- O vacancy with added H and OH near the interface of GeO2 on Ge(001), d_int = 0.4 Å (in a-GeO2, from interface #1): DFT-HSE06 (remark: one site in one model; a lower structure may be missing; not checked against measurements) ΔE_pass vs. H2 and O2 molecules, Fermi level at the Ge midgap (exothermic < 0) -3.30 eV, passivation reaction energy (negative if exothermic) from H2O (Fermi level at mid-gap of Ge) -0.68 eV